Q: What does r²SCAN + defect scattering theory give for the point defect Pt_Si in RuSi (space group Pm3̄m, #221) (remark: not checked against measurements; spin-orbit coupling would change it)?
A: The residual resistivity per atomic percent in the dilute limit is 34.0 μΩ cm per at.%.